Calculated properties

When the rubidium mercury cadmium antimonide Rb2HgCdSb2 [P-6m2] is calculated with r2SCAN+rVV10 (remark: metallic, and in good metals electrons carry most of the heat), the B/G is 1.55, the P-wave velocity VP is 2.92 km/s, the transverse acoustic velocity is 1.72 km/s, the Debye-averaged speed of sound is 1.91 km/s, the TD is 172 K and the minimum lattice thermal conductivity is 0.32 W/m-K.

When the Zr-Fe-Cu compound Zr6FeCu [I4/mmm] is calculated with DFT-r2SCAN (remark: metallic, and in good metals electrons carry most of the heat), the B/G is 2.31, the P-wave velocity VP is 4.91 km/s, the transverse acoustic velocity is 2.57 km/s, the Debye-averaged speed of sound is 2.88 km/s, the TD is 316 K and the minimum lattice thermal conductivity is 0.76 W/m-K.

We ran DFT-r2SCAN on NbMo4 [C2/m] (remark: metallic, and in good metals electrons carry most of the heat) and found that its B/G is 2.26, its P-wave velocity VP is 6.38 km/s, its transverse acoustic velocity is 3.37 km/s, its Debye-averaged speed of sound is 3.76 km/s, its TD is 444 K and its minimum lattice thermal conductivity is 1.1 W/m-K. When Nb0.2Mo0.8 (alloy, bcc, Im-3m) is measured, the Debye temperature is 461 K (calorimetric).

When the barium magnesium silicide BaMg5Si2 [Immm] is calculated with DFT-r2SCAN (remark: metallic, and in good metals electrons carry most of the heat), the B/G is 1.23, the P-wave velocity VP is 5.91 km/s, the transverse acoustic velocity is 3.70 km/s, the Debye-averaged speed of sound is 4.07 km/s, the TD is 421 K and the minimum lattice thermal conductivity is 0.89 W/m-K.

When the barium terbium cadmium sulfide Ba4Tb2Cd3S10 [Cmc21] is calculated with r2SCAN+rVV10, the B/G is 2.11, the P-wave velocity VP is 4.09 km/s, the transverse acoustic velocity is 2.21 km/s, the Debye-averaged speed of sound is 2.46 km/s, the TD is 247 K and the minimum lattice thermal conductivity is 0.54 W/m-K.

When the Cr-Ni-Zn compound CrNi6Zn [P4/mmm] is calculated with DFT-r2SCAN (remark: metallic, and in good metals electrons carry most of the heat), the B/G is 2.07, the P-wave velocity VP is 6.00 km/s, the transverse acoustic velocity is 3.25 km/s, the Debye-averaged speed of sound is 3.63 km/s, the TD is 487 K and the minimum lattice thermal conductivity is 1.4 W/m-K.

When the Sr-Mg-In compound SrMg5In7 [Imm2] is calculated with DFT-r2SCAN (remark: metallic, and in good metals electrons carry most of the heat), the B/G is 2.28, the P-wave velocity VP is 3.60 km/s, the transverse acoustic velocity is 1.89 km/s, the Debye-averaged speed of sound is 2.12 km/s, the TD is 216 K and the minimum lattice thermal conductivity is 0.48 W/m-K.

When the La-Cu-In compound La5CuIn4 [P4/mmm] is calculated with DFT-r2SCAN (remark: metallic, and in good metals electrons carry most of the heat), the B/G is 2.20, the P-wave velocity VP is 3.40 km/s, the transverse acoustic velocity is 1.81 km/s, the Debye-averaged speed of sound is 2.02 km/s, the TD is 195 K and the minimum lattice thermal conductivity is 0.41 W/m-K.

We ran DFT-r2SCAN on Ba12Pd6Au [Im-3] (remark: metallic, and in good metals electrons carry most of the heat) and found that its B/G is 1.92, its P-wave velocity VP is 2.20 km/s, its transverse acoustic velocity is 1.22 km/s, its Debye-averaged speed of sound is 1.36 km/s, its TD is 119 K and its minimum lattice thermal conductivity is 0.22 W/m-K.

When MnFe2B4 [Immm] is calculated with DFT-r2SCAN (remark: metallic, and in good metals electrons carry most of the heat), the B/G is 1.37, the P-wave velocity VP is 8.56 km/s, the transverse acoustic velocity is 5.21 km/s, the Debye-averaged speed of sound is 5.75 km/s, the TD is 859 K and the minimum lattice thermal conductivity is 2.7 W/m-K.

We ran DFT-r2SCAN on the Sc-Rh compound Sc3Rh5 [Cmmm] (remark: metallic, and in good metals electrons carry most of the heat) and found that its B/G is 2.75, its P-wave velocity VP is 5.40 km/s, its transverse acoustic velocity is 2.67 km/s, its Debye-averaged speed of sound is 3.00 km/s, its TD is 357 K and its minimum lattice thermal conductivity is 0.96 W/m-K.

We ran r2SCAN+rVV10 on MnSb4S7 [C2/m] and found that its B/G is 1.67, its P-wave velocity VP is 3.67 km/s, its transverse acoustic velocity is 2.12 km/s, its Debye-averaged speed of sound is 2.35 km/s, its TD is 244 K and its minimum lattice thermal conductivity is 0.53 W/m-K.